Computed values

compound  space group  system  functional  remark  activation energy for Al-vacancy-mediated diffusion at equilibrium under Pt-rich conditions, referenced to the most stable site [eV]  equilibrium activation energy Q for diffusion via Al vacancies in the Al-rich limit, measured from its lowest-energy site [eV]
PtAl2  Fm-3m  dissolved Re, rich limits set by the pure elements or spontaneous vacancies, ignoring other compounds  optB86b-vdW on r2SCAN geometries  the same calculation in r2SCAN missed its lab check; this route is in doubt  2.65  6.08